Simulation summary

According to GLLB-SC, PbZrO2Se (P4/mmm) (at 5 GPa) has a mean electron mass of 0.15 electron masses.

According to LDA (VWN), KScO2 (I41/amd) has a mean electron mass of 0.78 electron masses.

At the DFT (PBEsol) level, Al1 As2 Ga2 Sb1 (Cm, #8) shows a mean electron mass of 0.03 electron masses.

According to RPBE, Al2 S2 Se1 (P3̄m1, #164) (remark: doubtful) has a mean electron mass of 0.26 electron masses.

According to DFT (r2SCAN), Ge2 O5 Sr1 (P1̄, #2) has a mean electron mass of 0.34 electron masses.

At the DFT (PBE) level, Ge2 O6 Sn1 (C222, #21) (at 8 GPa) shows a mean electron mass of 0.29 electron masses.

At the DFT (r2SCAN) level, Ga1 In1 O3 (Cm, #8) (-3.6% uniaxial deformation along [010]) shows a mean electron mass of 0.21 electron masses.

At the PBE+D3 level, Sn2SSe3 (P-3m1) (-1% biaxial strain in the (0001) plane) shows a mean electron mass of 0.33 electron masses.

According to DFT (r2SCAN), B2 La1 O6 Sc1 (R3̄, #148) (+0.75% uniaxial deformation along [112̄0]) (remark: doubtful) has a mean electron mass of 3.60 electron masses.

At the DFT (PBEsol) level, a free-standing 2D crystal of Ge2 S1 Se1 (ε_biax = +2% in plane) (remark: doubtful) shows a mean electron mass of 0.22 electron masses.

At the DFT (r2SCAN) level, In1 La1 Mg1 O4 (I4mm, #107) shows a mean electron mass of 0.32 electron masses.

According to DFT (PBE), w-boron nitride (+3% uniaxial deformation along [0001]) has a mean electron mass of 0.42 electron masses.

At the r2SCAN+rVV10 level, lead tellurite (PbTeO₃) (P2₁/m, #11) (+2% uniaxial deformation along [010]) shows a mean electron mass of 1.89 electron masses.

According to DFT (r2SCAN), B2 N1 P1 (P4̄m2, #115) (-2.4% biaxial strain in (001), no Poisson relaxation) has a mean electron mass of 0.27 electron masses.

According to DFT (PBE), Ba2 O6 Pb1 Zr1 (P4/mmm, #123) (-1% (110) biaxial strain) has a mean electron mass of 0.30 electron masses.

At the DFT (PBE) level, Al3 Ga2 N6 Y1 (P3m1, #156) (+1% (112̄0) biaxial strain) shows a mean electron mass of 0.23 electron masses.